DFT results

Task: estimate the DFT (PBE) result for In4BiP3 [I4mm].
Answer: energy of mixing from InBi and InP in the P4/nmm structure 40.13 meV/atom